First-principles data

compound; symmetry; theory; density of electronic states g(E) within roughly 0.2 eV on either side of the Fermi level [states/eV per atom]
Y3Si2I; P-3m1; DFT-PBE; 0.315